[PBEsol] Au (space group Fm-3m): bulk elastic modulus = 177 GPa [experiment: bulk modulus 171 GPa (isothermal)]